Simulation summary

AlAg8 in I4/mmm
functional: r²SCAN
formation enthalpy: -0.01 eV/atom

Mg2Ge3ZnS6 in P2/m
functional: r²SCAN
formation enthalpy: -0.72 eV/atom

Cr4Al11 in P-1
functional: r²SCAN
total magnetic moment per atom: 0.33 μB/atom

GaCuSiSe4 in Aem2
functional: HSE06
remark: doubtful: it includes the strain energy of another functional's geometry
energy relative to the ordered I-4 structure: 46.60 meV per atom

ZnPt4Hf2Mg in R-3m, uniaxial [0001] strain of +2.4%
functional: PBEsol
density of states N(E) averaged over approximately EF ± 0.2 eV: 0.494 states/eV per atom
strain energy Es: 3.983 meV per atom
longitudinal stress in uniaxial tension (+) or compression (−): 3.000 GPa

Mg4Bi2O in I4/mmm
functional: SevenNet-0 (machine-learned potential)
wavenumber of the lowest-lying optical phonon at the Brillouin zone centre (negative if imaginary): -119.3 cm-1

Zr4Te5S in C2/m, (010)-plane biaxial strain: +3%
functional: PET-OMAD-S (machine-learned potential)
cell volume per atom: 26.5 Å^3/atom

AlGa4Co5 in P4/mmm, +1.5% axial strain along [110] at fixed cross-section
functional: PBEsol
strain energy Es: 2.771 meV per atom
longitudinal stress in uniaxial tension (+) or compression (−): 4.898 GPa

SnAgZr6 in Pm-3
functional: PBEsol
formation enthalpy: -0.27 eV/atom

TlTi3Zr3Hf in P3m1
functional: r²SCAN
crystal density: 7.997 g/cm^3
average nearest-neighbour interatomic distance: 2.995 angstrom
a-axis length: 6.202 angstrom
lattice parameter c: 9.975 angstrom
avg. NN distance at the Tl site (12 neighbors): 3.094 angstrom

In2Al6As7Bi in P3m1
functional: rSCAN
theoretical VBM–CBM gap: 0.00 eV

LaPdAl5 in P4/mmm
functional: r²SCAN
cell volume per atom: 19.6 Å^3/atom

SnHgSeTe in P3m1
functional: r2SCAN+rVV10
density of states N(E) averaged over approximately EF ± 0.2 eV: 0.219 states/eV per atom

FeY in P63/mmc
functional: HSE06
cell volume per atom: 20.0 Å^3/atom

Zn2Co4HfGe in P4/mmm
functional: PBEsol
density of states N(E) averaged over approximately EF ± 0.2 eV: 0.404 states/eV per atom
G_VRH: 80.49 GPa
Hill Young's modulus EH: 212.3 GPa
second-order elastic constant C11: 315.0 GPa
second-order elastic constant C12: 98.91 GPa
second-order elastic constant C13: 173.7 GPa

InSbSiTe4, isolated sheet
functional: vdW-DF
remark: doubtful
E_vac − E_VBM: 4.45 eV